{"formula": "Zr5NO2", "case": "(110) thin film, ≈10-Å-thick layer, indices in the ordered crystal's lattice basis", "xc": "PBEsol", "electron work function [eV]": 3.16}
{"formula": "SnPo", "sg": "F-43m", "case": "(110) surface, 10.2 Å film", "xc": "HSE06", "remark": "doubtful: it includes the strain energy of another functional's geometry", "surface energy γ [J/m²]": 0.04}